Simulation summary

We ran DD-PBE0 on HSE06 geometries on the (C_O–Si_Zr) defect complex in monoclinic zirconium oxide in P2₁/c (charge +3, spin 1/2, on the O site with 3 Zr at a mean 2.09 Å, about C1 symmetry, nucleus: Zr with 6 O at 2.02 to 2.26 Å and 1 C at 2.73 Å, 2.73 Å from the atom with the most spin) (remark: the isotropic part lacks core polarization) and found that its Zr-91 spin-dipolar hyperfine constant A_dip (A∥ = A_iso + 2A_dip) is -5.53 MHz.
When Mn on Hf's site in HfZrO4 in Pc (polar orthorhombic phase, Hf and Zr in alternate (001) planes, charge -1, spin 2, about C1 symmetry, nucleus: Zr with 7 O at 2.04 to 2.25 Å, 3.37 Å from the atom with the most spin) is calculated with PBEsol on HSE06 geometries (remark: hardly checked against measurements for such a metal; the isotropic part lacks core polarization), the Zr-91 spin-dipolar hyperfine constant A_dip (A∥ = A_iso + 2A_dip) is -0.30 MHz.